fluorinated (-111) surface of monoclinic ZrO2 with 18.0 F atoms per nm², reaction Zr* + 4 F* + 3 Htfac(g) → Zr vacancy + ZrF(tfac)3(g) + 3 HF(g) (tfac = trifluoroacetylacetonate) at a top Zr atom (originally bonded to 6 F; already out on the surface, 6.4 Å from its lattice site), restructured surface, 1.33 nm² supercell
functional: HSE06-D3(BJ)//r2SCAN+rVV10
remark: r2SCAN+rVV10 missed its lab check on which materials etch; the surface has many rebuilt forms, and lower ones may exist; the surface is metastable, as it has a lower form
overall reaction energy per atom removed: 2.21 eV

(0001) facet of LaF3, reaction La* + 3 F* + 3 Htfac(g) → La vacancy + La(tfac)3(g) + 3 HF(g) (tfac = trifluoroacetylacetonate) at a top La atom (originally bonded to 9 F), 1.33 nm² surface cell
functional: r2SCAN+rVV10
remark: this method missed its lab check on which materials etch
overall reaction energy per atom removed: 5.44 eV

InF3(01-12), reaction In* + 3 F* + 2 NMe3(g) → In vacancy + InF3(NMe3)2(g) at a top In atom (originally bonded to 6 F), 1.17 nm² cell
functional: ωB97M-V//r2SCAN+rVV10
remark: not checked against measurements
overall reaction energy per atom removed: 1.76 eV

α-AlF3(01-12) at its fivefold site, reaction Al* + 3 F* + 2 Hacnac(g) → Al vacancy + AlF(acnac)2(g) + 2 HF(g) (acnac = 4-iminopent-2-en-2-olate) at a top Al atom (originally bonded to 5 F), 1.92 nm² cell
functional: r2SCAN+rVV10
remark: this method missed its lab check on which materials etch
overall reaction energy per atom removed: 4.79 eV

amorphous ZrF4, reaction Zr* + 4 F* + 3 CH3OH(g) → Zr vacancy + ZrF(OCH3)3(g) + 3 HF(g) at a top Zr atom (originally bonded to 6 F), 1.39 nm² surface cell
functional: rev-vdW-DF2//r2SCAN+rVV10
remark: r2SCAN+rVV10 missed its lab check on which materials etch; one site of one small amorphous model
overall reaction energy per atom removed: 3.65 eV

fluorinated rutile SnO2 (110) facet with 9.3 × 10¹⁴ F atoms/cm², reaction Sn* + 4 F* + 4 C2H6(g) → Sn vacancy + Sn(C2H5)4(g) + 4 HF(g) at a top Sn atom (originally bonded to 5 O and 1 F), 1.29 nm² surface cell
functional: HSE06-D3(BJ)//r2SCAN+rVV10
remark: r2SCAN+rVV10 missed its lab check on which materials etch; sensitive to the slab's thickness
overall reaction energy per atom removed: 8.62 eV

fivefold-coordinated site on ScF3(100), reaction Sc* + 3 F* + 3 CH3SH(g) → Sc vacancy + Sc(SCH3)3(g) + 3 HF(g) at a top Sc atom (originally bonded to 5 F), 1.62 nm² surface cell
functional: RPBE//r2SCAN+rVV10
remark: r2SCAN+rVV10 missed its lab check on which materials etch; includes a rearrangement of the surface; the vacancy's form may be peculiar to r2SCAN+rVV10
overall reaction energy per atom removed: 7.69 eV

(001) facet of SnF4, reaction Sn* + 4 F* + H2O(g) → Sn vacancy + SnF3(OH)(g) + HF(g) at a top Sn atom (originally bonded to 6 F), 1.65 nm² surface cell
functional: ωB97M-V//r2SCAN+rVV10
remark: r2SCAN+rVV10 missed its lab check on which materials etch
overall reaction energy per atom removed: 4.49 eV

(-111) facet of HfF4, reaction Hf* + 4 F* + 2 Sn(acac)2(g) → Hf vacancy + HfF2(acac)2(g) + 2 SnF(acac)(g) at a top Hf atom (originally bonded to 6 F), 1.78 nm² surface cell
functional: r2SCAN+rVV10
remark: this method missed its lab check on which materials etch
overall reaction energy per atom removed: 1.93 eV

fivefold-coordinated site on GaF3(01-12), reaction Ga* + 3 F* + 3 C2H6(g) → Ga vacancy + Ga(C2H5)3(g) + 3 HF(g) at a top Ga atom (originally bonded to 5 F), 2.01 nm² surface cell
functional: rev-vdW-DF2//r2SCAN+rVV10
remark: r2SCAN+rVV10 missed its lab check on which materials etch
overall reaction energy per atom removed: 6.72 eV

(110) ZnF2 with one additional ZnF2 unit, reaction Zn* + 2 F* + TMEDA(g) → ZnF2(TMEDA)(g) (TMEDA = tetramethylethylenediamine) at the added Zn atom (originally bonded to 5 F), 1.65 nm² surface cell
functional: ωB97M-V//r2SCAN+rVV10
remark: not checked against measurements
overall reaction energy per atom removed: 0.53 eV

LaCl3 (bulk) (P63/m), etch reaction LaCl3(s) + 3 iPrOH(g) → La(OiPr)3(g) + 3 HCl(g)
functional: rev-vdW-DF2//r2SCAN+rVV10
remark: only r2SCAN+rVV10 has a lab check's verdict
overall reaction energy per atom removed: 4.67 eV